DFT results

According to PBEsol ΔSCF on r2SCAN+rVV10 geometries, a surface Ge atom (bonded to 3 Ge, and to Cl of the adsorbate; 0.7 Å below the adsorbate-free surface's top heavy atom) beside intact adsorbed Si2Cl6 on Ge(100)-p(2×2) (clean, buckled dimers) (surface coverage 0.78 nm⁻²) (remark: its lab check passed, but had no case like this; a 3p hole stands in for the 3d one; at best metastable, as a reacted form is lower) has a Ge 3d5/2 binding energy (referenced to the vacuum level of the adsorbate-free surface, calibrated to one measured line) of 34.30 eV and a Ge 3d5/2 chemical shift referenced to the substrate's own Ge 3d5/2 line of 0.47 eV.